Simulation summary

[DFT (PBE)] (10-10) Pd5Rb surface (No. 191): vacuum work function = 2.99 eV
[DFT (PBE)] (100) Be2PtNi surface (No. 225), spin-restricted: vacuum work function = 4.47 eV
[DFT (PBE)] (10-10) YLa surface (No. 194): vacuum work function = 3.11 eV
[DFT (r2SCAN)] (100) ThAcB2C2 surface (No. 12): vacuum work function = 2.46 eV
[DFT (PBE)] (010) Rh5Ce4Sr surface (No. 63): vacuum work function = 2.35 eV
[DFT (r2SCAN)] LiMgRuGe (F-43m), (110) surface: vacuum work function = 3.41 eV
[DFT (r2SCAN)] (151) HfSi2 surface (No. 65): vacuum work function = 3.98 eV; vs observed: HfSi2 (Cmcm): work function = 4.51 eV (298 K)
[r²SCAN+rVV10] (10-1) Zr11Te8 surface (No. 10): vacuum work function = 3.78 eV
[DFT (PBE)] NiAs-type TiSe (P63/mmc), (11-20) surface: vacuum work function = 3.84 eV
[r²SCAN+rVV10] Au2HfAl (Fm-3m), (110) surface: vacuum work function = 4.71 eV
[DFT (r2SCAN)] (001) AlAcGe surface (No. 74): vacuum work function = 4.40 eV
[DFT (r2SCAN)] (201) FeSi-type GaPt surface: vacuum work function = 4.80 eV
[DFT (r2SCAN)] (201) CuPt3 surface (No. 65): vacuum work function = 5.51 eV
[DFT (r2SCAN)] (0001) Hf4CS surface (No. 194): vacuum work function = 4.95 eV
[DFT (r2SCAN)] (201) CaBe2Ge2-type Pt2BaAs2 surface: vacuum work function = 3.96 eV
[r²SCAN+rVV10] (310) Po surface (No. 221): vacuum work function = 4.49 eV
[DFT (r2SCAN)] (10-1) Ir3LaB2 surface (No. 12): vacuum work function = 3.80 eV
[DFT (r2SCAN)] (110) CsCl-type BeNi surface, spin-restricted: vacuum work function = 5.21 eV
[DFT (r2SCAN)] (112) Th2As3Se surface (No. 129): vacuum work function = 3.51 eV
[r²SCAN+rVV10] (001) ordered Ba0.5Sr0.5Pt surface (No. 59): vacuum work function = 2.12 eV
[DFT (PBE)] (100) Hg4Pt surface (No. 229): vacuum work function = 4.07 eV
[r²SCAN+rVV10] (100) Pt2CaGe2 surface (No. 129): vacuum work function = 4.06 eV
[DFT (r2SCAN)] NaHf4Ru3Au2 (P4/mmm), (001) surface: vacuum work function = 1.56 eV
[DFT (PBE)] (001) TaTi2 surface (No. 139): vacuum work function = 3.24 eV
[r²SCAN+rVV10] (001) VZrGe surface (No. 139): vacuum work function = 3.03 eV
[DFT (r2SCAN)] (0001) Hg4Ti3C2 surface (No. 166): vacuum work function = 4.48 eV
[DFT (PBE)] (103) AlRh2H2 surface (No. 139): vacuum work function = 4.97 eV
[DFT (r2SCAN)] TiPtAu (P4/nmm), (110) surface: vacuum work function = 4.77 eV
[DFT (r2SCAN)] (201) Ni2MgLa2 surface (No. 127), spin-restricted: vacuum work function = 2.96 eV
[r²SCAN+rVV10] (011) RhNb surface (No. 51): vacuum work function = 4.40 eV
[DFT (r2SCAN)] (110) IrNiLa2 surface (No. 225), spin-restricted: vacuum work function = 2.60 eV
[DFT (r2SCAN)] (110) RhLaSi surface (No. 198): vacuum work function = 2.64 eV